First-principles data

Compound  Symmetry  Case  Functional  Result
MgCo$_{6}$Ge$_{2}$Si$_{4}$  P6/mmm  -  DFT-PBEsol  ΔE$_{f}$ -0.5 eV/atom
Sc3ZnAl7Ge  Cmcm  (010) surface  DFT-r2SCAN  WF 3.3 eV
BaLaMoTcO$_{6}$  Pc  -  r2SCAN+U  bulk elastic modulus 173 GPa
Sr3Mg6Sn2Si3  P63/m  (10-13) surface  DFT-r2SCAN  specific surface energy 0.8 J/m²